Simulation summary

gas-phase dissociation GaF3(py) → GaF3 + pyridine, py: pyridine / ωB97M-V//ωB97X-D3(BJ) (remark: not checked against measurements) / D_0: 1.72 eV
[Fe(HS)(H2O)5]²⁺ complex in water, octahedral, sextet; ligand, in any protonation state: sulfide / ωB97M-V/SMD//B3LYP-D4 with no outer waters / Fe charge in Knizia's intrinsic atomic orbital scheme: 1.77 e / net charge on the HS ligand from IAO population analysis: -0.39 e / average IAO charge per water ligand: 0.12 e / q_IAO(most positive H): 0.449 e / Fe spin population: 4.21
amorphous In-Ga-Zn oxide (In:Ga:Zn = 1:3:6), O atom (neighbours Zn at 1.99 Å (which has 4 O), In at 2.09 Å (5 O), Zn at 2.16 Å (4 O), Zn at 2.16 Å (5 O); 2.43 Å from the defect) at interstitial H (charge 0; as H on metal; nearest metals Zn at 1.7 Å, Zn at 1.7 Å, Ga at 2.5 Å, Zn at 2.9 Å and In at 3.4 Å) / LAK on r²SCAN geometries (remark: a learned potential made the glass; the structure isn't a minimum in HSE06; this form is never the stable one in HSE06) / local s spin magnetization inside the PAW sphere: 0.005 electrons / spin-up minus spin-down p occupancy of the atom's PAW sphere: 0.087 electrons
splitting of adsorbed IrF into iridium and fluorine adatoms on the (111) face of iridium already covered with 7.8 oxygen atoms per square nanometer, 1.03 nm² cell / optB88-vdW//rev-vdW-DF2 (remark: the same calculation in rev-vdW-DF2 missed its lab check on clean surfaces' barriers; the barrier may be too high, as the path starts above the reactants' lowest state) / forward activation barrier from the adsorbed reactant: 0.88 eV / reverse activation barrier from the separately adsorbed products: 0.74 eV / transition-state energy relative to that on the clean surface, both referenced to the gas phase: 0.55 eV
aqueous conversion of [Ta(O2)(OH)4(H2O)]⁻ (distorted pentagonal bipyramidal, singlet, ligand bound by 2 O) to [Ta(O2)(OH)4]⁻ (trigonal prismatic, singlet, ligand bound by 2 O), balanced by liquid water; ligand, in any protonation state: peroxide / PBE0-D3(BJ)/SMD//B3LYP-D4 with no outer waters (remark: not checked against measurements) / standard ΔG at 25 °C: -9.4 kJ mol⁻¹
isolated Bi adatom on Ag(111) / transition-state theory on RPBE with r²SCAN+rVV10's prefactor (remark: the same calculation in r2SCAN+rVV10 missed its lab check on barriers; only a scale, as the barrier is under 3 kT) / single-path hopping rate in the most favorable direction at 25 °C: 2e+11 s⁻¹ / single-path hopping rate in the most favorable direction at 100 °C: 2.8e+11 s⁻¹ / single-path hopping rate in the most favorable direction at 250 °C: 4.2e+11 s⁻¹ / single-path hopping rate in the most favorable direction at 400 °C: 5.3e+11 s⁻¹
amorphous LaAlO3 network, reaction La-O + H2O → La-OH + H-O of one molecule with one La-O bond, at one 2.5 Å bond picked for a low transition state, with the attacked La bonded to 6 O, and the leaving O to 1 Al and 3 La at angles of 91°, 111° and 141° to the bond / PBE0-D3(BJ) on r²SCAN+rVV10 geometries (remark: barely checked against measurements; a learned potential made the glass; other bonds change too; probably about 0.2 eV too low, to judge by coupled cluster on molecules; the search is unsure in glasses with a metal; the attacked bond doesn't fully break) / energy of the activated complex relative to the free gas and the bare glass: -0.88 eV
hydroxylated ZrO2(-111) in the monoclinic phase, with 4.5 bridging OH/nm², reaction Ru(tmm)(CO)3 → Ru(tmm)(CO)2* + CO (Ru(tmm)(CO)3 = tricarbonyl(trimethylenemethane)ruthenium) at a full inhibitor layer of acetic acid (bound by AcOH + OH* → C2H3O2* + H2O; 4.5 per nm²), 1.33 nm² cell, gas at 10 Pa / transition-state theory on ωB97M-V//r²SCAN+rVV10 (remark: not checked against measurements; from a constrained structure, not a true saddle; with estimated vibrations) / log10 of the rate constant from the adsorbed state in s⁻¹ at 250 °C: -19.8
yttrium-doped Hf0.5Zr0.5O2 in the polar Pca2_1 phase, Y on 6.25% of cation sites with compensating V_O on 1.56% of O sites, stress-free, one quasi-random Hf15Zr15Y2O63 cell, single domain, axis 1 the long one and 3 along the polarization as counted from fluorite / HSE (remark: not checked against measurements) / piezoelectric constant e33: -1.19 C/m² / piezoelectric constant e31: -1.58 C/m² / piezoelectric constant e32: -1.47 C/m² / piezoelectric constant e15: -0.26 C/m² / piezoelectric constant e24: 0.56 C/m²
adlayer of Me-amd on Ni/Si-terminated NiSi(010) (axes b < a < c), 1.73 nm² cell, Me-amd: N,N'-dimethylacetamidinate / rev-vdW-DF2 (remark: a forced packing, past saturation) / Φ(θ = 4.0 nm⁻²): 1.90 eV / average net Bader charge on each adsorbate at 4.0 nm^-2: -0.92 e
Rh (space group Fm-3m), B step (close-packed, with a triangular microfacet) on the (111) surface, unreconstructed, one layer high, from the vicinal (331) surface with terraces 5.4 Å wide / RPBE on rescaled PBEsol geometries (remark: such dipoles came out smaller than the few measured ones) / step dipole per period along the edge (positive values lower the work function): 0.164 D
adsorbed WCl6 on clean NiAl(110), coverage 1.08 per nm², reacted: split into WCl4 (on Al and Ni) and 2 × Cl (on Al and Ni), 2 W-Cl bonds opened / vdW-DF2 (remark: the same calculation in r2SCAN+rVV10 missed its lab check; other products may be lower) / reactive adsorption energy from the gas (negative if exothermic): -2.23 eV
amorphous In-Ga-Zn oxide (In:Ga:Zn = 1:2:1), O atom (bonded to 1 In, 2 Ga and 1 Zn at 1.85 to 2.19 Å), defect-free, quenched sample 2 / HSE06 on r²SCAN geometries (remark: such values missed their lab check; a learned potential made the glass; the sign means little, as η is near 1) / ¹⁷O quadrupolar coupling constant C_Q: 3.13 MHz
wurtzite ZnO (space group P63mc), Fe on Zn's site, charge +1, 5 unpaired electrons, no free-carrier scattering, 1e20 defects/cm³ / PBEsol (partly with r²SCAN force constants) + T-matrix and Boltzmann transport (remark: the same calculation in r2SCAN missed its lab check on dopants that give free carriers; the defect's scattering is probably a little low; leaves out scattering by the defect's spin or reorientation; the longest shear waves are probably too slow) / mean phonon scattering rate at 0.5 THz due solely to defect-induced IFC changes: 0.0032 ns⁻¹ / mean phonon scattering rate at 1 THz due solely to defect-induced IFC changes: 0.048 ns⁻¹
O vacancy near the interface of Hf0.5Zr0.5O2/SiO2 on Si(001), 2.3 Å into the amorphous SiO2 from interface 3, the second interface of SiO2 with Hf0.5Zr0.5O2, at a site bonded to 2 Si / HISS (remark: one site in one model; includes a wider rearrangement of the stack; not converged with the cell's size; the same calculation in HSE06 missed its lab check) / effective correlation energy U for defect charge q = +1: -1.99 eV
amorphous InGaZnO4 network, reaction Zn-O + H2O → Zn-OH + H-O of one molecule with one Zn-O bond, at one 1.89 Å bond picked as typical, with the attacked Zn bonded to 4 O, and the leaving O to 2 Ga and 1 Zn at angles of 114° and 128° to the bond / PBE0-D3(BJ) on r²SCAN+rVV10 geometries (remark: a learned potential made the glass) / theoretical Eg(Γ) before the molecule arrives: 3.34 eV / theoretical cell bandgap at the Γ point with the molecule adjacent, prior to reaction: 3.46 eV
gas-phase ion-pair formation e⁻ + Mo(MeCp)(CO)2(NO) → Mo(MeCp)(CO)2⁺ + NO⁻ + e⁻ / r²SCAN-D4//ωB97X-D3(BJ) (remark: not checked against measurements; a ground state's spin is unsure) / thermodynamic threshold energy at 0 K: 10.38 eV
amorphous In-Zn mixed oxide with a molar In-to-Zn ratio of 5:1, O atom (bonded to 3 In at 2.08 to 2.19 Å), defect-free, quenched sample 2 / LAK on r²SCAN geometries (remark: such values missed their lab check; a learned potential made the glass) / ¹⁷O quadrupolar coupling constant C_Q: 3.82 MHz
amorphous Si4O5N2 network, reaction Si-N + NH3 → Si-NH2 + H-N of one molecule with one Si-N bond, at one 1.76 Å bond picked as typical, with the attacked Si bonded to 3 O and 1 N, and the leaving N to 3 Si at angles of 111° and 119° to the bond / r²SCAN on r²SCAN+rVV10 geometries (remark: barely checked against measurements; a learned potential made the glass; probably about 0.2 eV too low, to judge by coupled cluster on molecules; a higher saddle may lie on the way) / energy of the activated complex relative to the free gas and the bare glass: 2.77 eV / ΔE‡ relative to the molecule's lowest minimum beside the bond: 2.58 eV
monolayer penta-PdSe2 (free-standing) containing Ag_Pd / dielectric-dependent range-separated hybrid r²SCAN (remark: such values missed their lab check) / (+1/0) level relative to the valence band maximum: 0.69 eV / (+1/0) level's depth below the conduction band minimum: 2.11 eV / absolute (+1/0) transition level (vacuum level = 0): -5.61 eV / (0/−1) level relative to the valence band maximum: 2.07 eV / (0/−1) level's depth below the conduction band minimum: 0.73 eV / absolute (0/-1) transition level (vacuum level = 0): -4.23 eV
ferroelectric orthorhombic phase of HfO2 with 75% Zr on cation sites, the dopants filling neighbouring cation layers perpendicular to [010] one after another, stress-free, Zr24Hf8O64 cell / r²SCAN+rVV10 (remark: not checked against measurements) / polycrystalline bulk modulus in the Hill approximation: 217 GPa / arithmetic mean of the Voigt and Reuss shear moduli: 113 GPa
an isolated pair of neutral Ga and Hf atoms, lowest electronic state found, spin-unrestricted / scalar-relativistic r²SCAN / expectation value of S² at a separation of 0.35 Å: 3.76 / expectation value of S² at a separation of 0.4 Å: 0.76 / expectation value of S² at a separation of 0.45 Å: 0.75 / expectation value of S² at a separation of 0.5 Å: 0.76 / expectation value of S² at a separation of 0.6 Å: 3.76 / expectation value of S² at a separation of 0.7 Å: 3.76
wurtzite GaN with Sc on 33.3% of the cation sites, (0001) film at -1% biaxial strain, one quasi-random Ga32Sc16N48 cell / GGA-PBEsol (remark: not checked against measurements) / vL along c at constant D: 7.12 km s⁻¹
hexagonal Ti5Si3 (pentatitanium trisilicide) (space group P63/mcm), Ta diffusing by the vacancy mechanism, on Ti's site, paired with a vacancy of Ti / r²SCAN / μ(Ta) at the transition state: 0.03 μ_B / saddle-point relaxation volume: 4.2 Å³ / minimum Ta-Si distance at the transition state: 2.55 Å / minimum Ta-Ti distance at the transition state: 2.67 Å
zinc blende gallium monophosphide, Mn replacing Ga (Mn(Ga)), in its lowest form at each charge / r²SCAN (remark: not checked against measurements) / Ω_rel for q = -1 with EF at the valence-band maximum: 2.7 Å³ / relaxation volume of the defect with charge -1, electron chemical potential at the CBM: 5.7 Å³ / rate of change of the formation energy with equibiaxial tensile strain in (001), charge -1, Fermi level at the top of the valence band: -17 meV/% / slope of defect formation energy vs. tensile strain, uniaxial stress along [110], charge -1, Fermi level at the valence band edge: -8 meV/%
tetragonal MoSi2 (moly disilicide) (space group I4/mmm), slip by 1/2[1-11] on the (110) plane, between atomic planes 2.20 Å apart, under 3% compressive strain along the plane's normal, counting the work against that constant stress / r²SCAN (remark: not checked against measurements) / unstable stacking fault energy γ_usf with relaxation only normal to the slip plane: 2767 mJ/m² / position of the unstable stacking fault as a fraction of the slip vector (normal relaxation only): 0.25 / maximum restoring stress, relaxation along the plane normal only: 38.27 GPa
aqueous Si–N hydrolysis (cluster: Si(CH3)(NH2)2-NHSiH3, model for: SiCN, reagent: H2O, assisting species: H3PO4), 3 further explicit waters, etchant at 1 mol/L, associative path / PBE0-D3(BJ)/SMD//B3LYP-D4 (remark: this method missed its lab check; probably overstates the barrier, as another protonated group would leave first; ωB97M-V's Si-N barriers are far below those from measured etch rates) / Gibbs free energy barrier at 25 °C (largest rise from the reactants or any preceding minimum): 43.1 kJ mol⁻¹ / per-bond log10 TST rate (rate in s⁻¹) for 1 M etchant at T = 25 °C: 5.2
Zn/Hf co-substituted wurtzite Al0.75Sc0.25N with cation-site fractions of 8.33% Zn and 8.33% Hf, stress-free, one quasi-random Al28Sc12Hf4Zn4N48 cell / GGA-PBEsol (remark: the same calculation in r2SCAN+rVV10 missed its lab check) / kt²: 24.0 %
solid Cu2(C11H23N2O)2 (C11H23N2O has SMILES CC(C)N=C([N-]C(C)C)OC(C)(C)C), molecular crystal, space group Pbca, 4 formula units per primitive cell / rev-vdW-DF2 / mean bond length ⟨d(Cu–N)⟩: 1.877 Å / mean bridged Cu-Cu distance: 2.420 Å / shortest intermolecular C···H distance: 2.78 Å / shortest H···H contact between neighboring molecules: 2.25 Å / shortest intermolecular N···H distance: 2.84 Å / shortest intermolecular Cu···C distance: 3.80 Å
gaseous Ga(C7H9N)Cl2H (C7H9N has SMILES Cc1cncc(C)c1), from the crystal with space group P21/c, 4 formula units per primitive cell / rev-vdW-DF2 / net dipole moment: 9.49 D / lowest harmonic vibrational frequency: 13 1/cm / mean bond length ⟨d(Ga–Cl)⟩: 2.192 Å / mean bond length ⟨d(Ga–N)⟩: 2.074 Å
Hf in place of one Si atom 3.0 Å below the Si-terminated NiSi2(111) surface / rev-vdW-DF2 / Hf height above the topmost atoms of the clean surface: -2.89 Å / Hf offset from the lattice site: 0.15 Å / distance from the hafnium atom to its nearest nickel neighbor: 2.43 Å / distance from the hafnium atom to its nearest silicon neighbor: 2.73 Å / q_Bader(Hf): 1.42 e / maximum relaxation distance of any host atom: 0.26 Å
OH-covered Cu2O(100) (5.6 bridging OH per nm²), a model for native Cu oxide, reaction HfCp2Me2 → Hf(C5H5)2Me* + Me* (with one of the surface's OH pulled off it and onto the Hf in the product's settled form, so that the unit has no bond to the surface; HfCp2Me2 = bis(cyclopentadienyl)dimethylhafnium), 1.43 nm² cell / r²SCAN+rVV10 (remark: not checked against measurements; a product has no bond to the surface, and might desorb) / energy change from isolated reactants to adsorbed products, surface annealed: -1.89 eV